C$_{10}$H$_8$Br$_2$Cl$_2$N$_2$Pd (P$\bar{1}$), P = 2 GPa; TASK (remark: doubtful); hole mass (harmonic mean over directions) 3.950 m_e
ordered Cs$_{0.5}$Na$_{0.5}$MgP (P4mm); PBEsol+SOC; hole mass (harmonic mean over directions) 0.709 m_e
Ga$_2$Si$_2$O$_7$ (C2/m), uniaxial strain ε = -3.6% along [001]; GLLB-SC (remark: doubtful: the differences between the cells may be largely numerical noise or rounding); hole mass (harmonic mean over directions) 1.684 m_e
BiOF (R$\bar{3}$m), sheared by +4.5% between the [1$\bar{1}$00] and [0001] axes; PBEsol+D3; hole mass (harmonic mean over directions) 1.532 m_e; energy relative to the unstrained cell 4.018 meV/atom; shear stress 1.883 GPa
ordered Pb$_3$Zn$_2$Se$_2$Te$_{0.5}$S$_{2.5}$ (Pm); PBEsol; hole mass (harmonic mean over directions) 0.426 m_e
ordered Li$_4$Sn$_{0.5}$Si$_{0.5}$O$_4$ (Amm2); GLLB-SC (remark: doubtful); hole mass (harmonic mean over directions) 2.748 m_e
NaLi$_2$AcP$_2$ (P$\bar{3}$m1); r2SCAN; hole mass (harmonic mean over directions) 0.456 m_e; median energy of the optical transitions 4.348 eV
InAl2As3 (Imm2); LDA; hole mass (harmonic mean over directions) 0.180 m_e